{"formula": "Ti2InC MAX phase", "case": "(0001) in-plane biaxial strain of -1%", "xc": "PBE", "density of states within about 0.2 eV of the Fermi level [states/eV per atom]": 0.304}